{"formula": "monoclinic GeO4Si", "sg": "C2", "xc": "r2SCAN", "density [g/cm³]": 3.40, "energy above competing phases [meV/atom]": 54, "cohesive energy [eV/atom]": 5.68}
{"formula": "cubic Be3ClLi4O12V3", "sg": "P-43n", "xc": "r²SCAN+U", "density [g/cm³]": 2.52, "energy above competing phases [meV/atom]": -16}
{"formula": "tetragonal Ga2Ru3Ti2", "sg": "I4/mmm", "xc": "SCAN", "density [g/cm³]": 9.09, "states at Fermi level [per eV per atom]": 0.06}
{"formula": "double perovskite Ca2CoO6Ta", "xc": "r2SCAN", "density [g/cm³]": 6.28, "energy above competing phases [meV/atom]": 20, "cohesive energy [eV/atom]": 6.19}
{"formula": "triclinic Ga3MnNb11O36W", "sg": "P1", "xc": "r2SCAN", "density [g/cm³]": 5.51, "energy above competing phases [meV/atom]": 77}
{"formula": "cubic AlGeLaO6Sr", "sg": "F-43m", "xc": "r2SCAN", "density [g/cm³]": 6.40, "energy above competing phases [meV/atom]": 27, "cohesive energy [eV/atom]": 6.05}
{"formula": "hexagonal AlC2HfNb2", "sg": "P6_3/mmc", "xc": "r2SCAN", "density [g/cm³]": 8.28, "cohesive energy [eV/atom]": 7.10, "states at Fermi level [per eV per atom]": 0.254}
{"formula": "orthorhombic BiSn2Y3Zr2", "sg": "Cmcm", "xc": "r2SCAN", "density [g/cm³]": 7.12, "energy above competing phases [meV/atom]": 44, "cohesive energy [eV/atom]": 4.84, "states at Fermi level [per eV per atom]": 0.74}
{"formula": "MgFeSi2Te2", "sg": "C2/m", "xc": "r2SCAN", "density [g/cm³]": 5.36, "cohesive energy [eV/atom]": 3.58, "states at Fermi level [per eV per atom]": 0.162}
{"formula": "orthorhombic GeSeTe", "sg": "I2_12_12_1", "xc": "r²SCAN+rVV10", "density [g/cm³]": 5.03, "energy above competing phases [meV/atom]": 21, "cohesive energy [eV/atom]": 3.24, "measured": "GeSeTe (β): density = 5.2 g/cm³ (phase obtained by shock compression)"}
{"formula": "hexagonal Ba25O32Ra7", "sg": "P-6m2", "xc": "r2SCAN", "density [g/cm³]": 6.83, "energy above competing phases [meV/atom]": 16, "cohesive energy [eV/atom]": 5.07}
{"formula": "tetragonal CuHf4Pd", "sg": "P4/mmm", "xc": "r²SCAN+rVV10", "density [g/cm³]": 13.12, "energy above competing phases [meV/atom]": 6, "cohesive energy [eV/atom]": 6.25, "states at Fermi level [per eV per atom]": 0.56}
{"formula": "tetragonal AlBe4Co5", "sg": "P4/mmm", "xc": "r2SCAN", "density [g/cm³]": 6.49, "energy above competing phases [meV/atom]": 19, "cohesive energy [eV/atom]": 4.47, "states at Fermi level [per eV per atom]": 0.46}
{"formula": "monoclinic Fe2NiSb2", "sg": "C2/m", "xc": "r2SCAN", "density [g/cm³]": 8.15, "energy above competing phases [meV/atom]": 164, "cohesive energy [eV/atom]": 3.77, "states at Fermi level [per eV per atom]": 0.53}
{"formula": "monoclinic LuS3Se17Te22V21", "sg": "Cm", "xc": "r2SCAN", "density [g/cm³]": 5.86, "energy above competing phases [meV/atom]": 105, "cohesive energy [eV/atom]": 3.90, "states at Fermi level [per eV per atom]": 0.30}
{"formula": "cubic O7Pb2Ru2", "sg": "Fd-3m", "xc": "r2SCAN", "density [g/cm³]": 8.77, "energy above competing phases [meV/atom]": 30, "cohesive energy [eV/atom]": 4.65, "states at Fermi level [per eV per atom]": 0.48}
{"formula": "trigonal Li6N6ThZr2", "sg": "P-31m", "xc": "r2SCAN", "density [g/cm³]": 5.41, "energy above competing phases [meV/atom]": 43, "cohesive energy [eV/atom]": 4.94}
{"formula": "CsHf2Ti4GaSi9Te2", "sg": "P-4m2", "xc": "r²SCAN+rVV10", "density [g/cm³]": 6.15, "cohesive energy [eV/atom]": 5.16, "states at Fermi level [per eV per atom]": 0.19}
{"formula": "Co3Ni2Ga4Ge2", "sg": "Immm", "xc": "r2SCAN", "density [g/cm³]": 8.55, "energy above competing phases [meV/atom]": 84, "cohesive energy [eV/atom]": 4.05, "states at Fermi level [per eV per atom]": 0.32}
{"formula": "LaTh3C4", "sg": "R-3m", "xc": "r2SCAN", "density [g/cm³]": 9.48, "cohesive energy [eV/atom]": 6.81, "states at Fermi level [per eV per atom]": 0.477}
{"formula": "monoclinic Hf3N6Y2", "sg": "C2/m", "xc": "r2SCAN", "density [g/cm³]": 8.73, "energy above competing phases [meV/atom]": 32, "cohesive energy [eV/atom]": 7.02}
{"formula": "YNiSn", "sg": "Pnma", "xc": "r2SCAN", "density [g/cm³]": 7.28, "energy above competing phases [meV/atom]": -40, "cohesive energy [eV/atom]": 4.72, "states at Fermi level [per eV per atom]": 0.52}
{"formula": "hexagonal BMg2Pd6", "sg": "P-62m", "xc": "r2SCAN", "density [g/cm³]": 9.09, "energy above competing phases [meV/atom]": 180, "cohesive energy [eV/atom]": 4.21, "states at Fermi level [per eV per atom]": 0.36}
{"formula": "hexagonal N2NbSc", "sg": "P6_3/mmc", "xc": "r2SCAN", "density [g/cm³]": 6.38, "energy above competing phases [meV/atom]": -107, "cohesive energy [eV/atom]": 6.87}